Crystal & Space group & Functional & Result \\
\hline
Au2SrSb2 & P21/m, monoclinic & r²SCAN+rVV10 & unscreened Drude plasma energy 3.91 eV; lowest unscreened intraband plasma energy over electric-field directions 2.30 eV; position of the lowest plasmon resonance 11.79 eV; solar absorptance at zero transmittance 48 %; luminous transmittance of a 10 nm thick film 27 %; spectral width of the hyperbolic regime 0.00 eV \\
Mg6Ni16Si7 & Fm-3m & DFT (r2SCAN) & unscreened Drude plasma energy 2.42 eV; position of the lowest plasmon resonance 19.93 eV; LSPR quality factor −ε′/ε″ (λ = 633 nm) 0.57; solar absorptance at zero transmittance 37 %; luminous transmittance of a 10 nm thick film 31 %; mean ε2 over 800–2500 nm (interband only, no Drude term) 51 \\
ScY2As3 & P-3m1, trigonal & DFT (r2SCAN) & unscreened Drude plasma energy 2.07 eV; position of the lowest plasmon resonance 16.47 eV; solar absorptance at zero transmittance 61 %; luminous transmittance of a 10 nm thick film 36 %; spectral width of the hyperbolic regime 0.00 eV; mean ε2 over 800–2500 nm (interband only, no Drude term) 6.5 \\
Sc2Mo2Ge2C & C2/m & DFT (r2SCAN) & unscreened Drude plasma energy 2.61 eV; lowest unscreened intraband plasma energy over electric-field directions 2.34 eV; position of the lowest plasmon resonance 18.48 eV; solar absorptance at zero transmittance 48 %; luminous transmittance of a 10 nm thick film 21 %; spectral width of the hyperbolic regime 0.00 eV \\
Ga6InAg & Pmm2, orthorhombic & DFT (r2SCAN) & unscreened Drude plasma energy 7.73 eV; lowest unscreened intraband plasma energy over electric-field directions 6.50 eV; position of the lowest plasmon resonance 12.57 eV; LSPR quality factor −ε′/ε″ (λ = 633 nm) 0.93; solar absorptance at zero transmittance 17 %; luminous transmittance of a 10 nm thick film 9 % \\
ZnAg3 & C2/m, monoclinic & DFT (r2SCAN) & unscreened Drude plasma energy 8.59 eV; lowest unscreened intraband plasma energy over electric-field directions 8.52 eV; LSPR quality factor −ε′/ε″ (λ = 633 nm) 5.2; solar absorptance at zero transmittance 13 %; luminous transmittance of a 10 nm thick film 50 %; spectral width of the hyperbolic regime 0.00 eV \\
Fe6LiGe4 & R-3m, rhombohedral & DFT (r2SCAN) & unscreened Drude plasma energy 1.97 eV; lowest unscreened intraband plasma energy over electric-field directions 1.08 eV; position of the lowest plasmon resonance 18.69 eV; solar absorptance at zero transmittance 45 %; luminous transmittance of a 10 nm thick film 21 %; spectral width of the hyperbolic regime 0.00 eV \\
Sc4Rh3Au & P4/mmm & DFT (r2SCAN) & unscreened Drude plasma energy 4.86 eV; lowest unscreened intraband plasma energy over electric-field directions 4.50 eV; position of the lowest plasmon resonance 11.14 eV; LSPR quality factor −ε′/ε″ (λ = 633 nm) 0.72; solar absorptance at zero transmittance 40 %; luminous transmittance of a 10 nm thick film 51 % \\